Crystal, Symmetry, System, Method, Result
Sr2CuO3, Immm, +2.4% biaxial strain in the (001) plane, LDA, density of states within about 0.2 eV of the Fermi level 0.116 states/eV per atom
hexagonal Fr6Se2IBr, #187, +1% biaxial strain in the (0001) plane, PET-MAD-S 1.6 (machine-learned potential), volume 60.7 Å³/atom